Simulation summary

| Compound | Space group | System | Method | Remark | Result |
|---|---|---|---|---|---|
| H-covered ZrN(100) at a coverage of 28.6 H atoms/nm², starting from the clean surface | - | 0.84 nm² supercell | RPBE//r2SCAN+rVV10 | a rebuilt layer, which a real surface needn't reach | work function 3.47 eV; Δφ vs. the unmodified surface 1.35 eV |
| an adlayer of Al(CH3) on Al/Ru-terminated RuAl(110) | - | 1.01 nm² cell | rev-vdW-DF2 | - | work function Φ at 8.9 nm⁻² 4.54 eV; average Bader charge per adsorbate at a coverage of 8.9 nm⁻² 1.05 e; work function Φ at 9.9 nm⁻² 4.41 eV; average Bader charge per adsorbate at a coverage of 9.9 nm⁻² 1.03 e |
| Al/Cu-terminated η2-CuAl(001) slab (axes b < c < a) with adsorbed Al(CH3) | - | supercell area of 1.23 nm² | rev-vdW-DF2 | lies above a mixture of thinner and denser layers in rev-vdW-DF2 | work function Φ at 4.1 nm⁻² 4.49 eV; average Bader charge per adsorbate at a coverage of 4.1 nm⁻² 0.34 e |
| an adlayer of chd on Rh(100) | - | 1.82 nm² cell, chd: 1,3-cyclohexadiene | rev-vdW-DF2 | a forced packing, past saturation | work function Φ at 3.3 nm⁻² 3.71 eV; average Bader charge per adsorbate at a coverage of 3.3 nm⁻² -0.25 e |
| OH overlayer on Al-terminated D023-ZrAl3(110) | - | supercell area of 1.47 nm² | rev-vdW-DF2 | the surface itself rearranges; at best metastable in rev-vdW-DF2; may be far too high, as forms that rebuild the surface were set aside | work function Φ at 19.0 nm⁻² 2.33 eV; average Bader charge per adsorbate at a coverage of 19.0 nm⁻² -0.90 e |
| initially bare cubic TaN(100), after replacing 2.6 N per nm² by 2 O each | - | 0.77 nm² cell | r2SCAN+rVV10 | a rebuilt layer, which a real surface needn't reach; r2SCAN+rVV10's magnetism here may be an artefact; the starting surface has a lower form | work function 4.46 eV; Δφ vs. the unmodified surface 1.34 eV |
| one Sc atom on free-standing graphene with a divacancy whose 4 rim atoms are alternately substituted by N and O | - | landing site, 70 atoms in the sheet supercell | r2SCAN+rVV10 | - | E_vac − EF on the atom's side 3.67 eV |
| cubic AlPt | P213 | suspended (100)-oriented film, 1.22 nm in thickness,, film of 10 atomic layers, two mixed Al/Pt surfaces cut 0.92 Å above the underlying Al/Pt layer, top surface covered with an ordered fluorine adlayer of 4.2 atoms nm⁻² | RPBE on rescaled r2SCAN geometries | this method missed its lab check on elements' work functions | average work function of the top and bottom surfaces 5.43 eV |
| orthorhombic Si2Ti | Fddd | suspended (111)-oriented film, 1.24 nm in thickness,, shortest axis a, longest axis c, slab of 20 atomic planes terminated by Si on both sides, cut 0.28 Å above the next Si plane, top face carrying an ordered Cl layer at 4.4 atoms nm⁻² | r2SCAN | this method missed its lab check on elements' work functions | average work function of the top and bottom surfaces 4.95 eV |
| bare Au(100) following fluorine adsorption, 8.9 × 10¹⁴ cm⁻² F added | - | 1.34 nm² supercell | RPBE//r2SCAN+rVV10 | a rebuilt layer, which a real surface needn't reach; r2SCAN+rVV10 missed its lab check on level shifts | work function 6.41 eV; Δφ vs. the unmodified surface 1.56 eV |
| tetragonal NbP | I41md | suspended (112)-oriented film, 0.66 nm in thickness,, thickness: 6 atomic layers, termination: asymmetric (Nb on top), adsorbate: Cl (ordered, top side only), coverage: 3.4 atoms/nm² | PBEsol on rescaled r2SCAN geometries | this method missed its lab check on elements' work functions | average work function of the top and bottom surfaces 4.64 eV |
| bare Ir(100) following chlorine adsorption, 10.2 × 10¹⁴ cm⁻² Cl added | - | 1.18 nm² supercell | r2SCAN+rVV10 | this method missed its lab check on level shifts | work function 5.81 eV; Δφ vs. the unmodified surface 0.08 eV |
| cubic Al3Sc | Pm-3m | suspended (110)-oriented film, 1.3 nm in thickness,, 9 atomic planes, Al termination on each side, ordered F adsorption on the top surface at 4.2 atoms nm⁻² | PBEsol on rescaled r2SCAN geometries | this method missed its lab check on elements' work functions | average work function of the top and bottom surfaces 4.06 eV |
| tetragonal NW2 | I41/amd | suspended 0.48 nm diameter [001]-oriented nanowire, modeled as a periodic W8N4 cell of 12 atoms | RPBE on rescaled r2SCAN geometries | this method missed its lab check on elements' work functions; counted from a Fermi level inside its gap | work function 3.66 eV |
| trigonal Al3Pd2 | P-3m1 | suspended 0.58 nm diameter [2-1-10]-oriented nanowire, modeled as a periodic Al4Pd3 cell of 7 atoms | PBEsol on rescaled r2SCAN geometries | this method missed its lab check on elements' work functions | work function 4.30 eV |
| orthorhombic PtSi | Pnma | suspended 0.98 nm diameter [100]-oriented nanowire, modeled as a periodic Pt14Si14 cell of 28 atoms | RPBE on rescaled r2SCAN geometries | this method missed its lab check on elements' work functions; partly reconstructed from the ideal cut | work function 4.69 eV |